Computed values

| formula | space group | case | functional | remark | common logarithm of the vacancy content per matrix atom that puts half of the He in He–vacancy complexes at 100 °C | common logarithm of the vacancy content per matrix atom that puts half of the He in He–vacancy complexes at 400 °C | common logarithm of the vacancy content per matrix atom that puts half of the He in He–vacancy complexes at 800 °C |
|---|---|---|---|---|---|---|---|
| ditantalum nitride (Ta2N) | #162 | V_N–He complex, energetically most favorable N site | RPBE on rescaled r2SCAN geometries | not checked against measurements | -15.1 | -8.5 | -5.3 |
| hafnium nitride (HfN) | #225 | V_N–He complex | r²SCAN | not checked against measurements | -11.3 | -6.8 | -4.7 |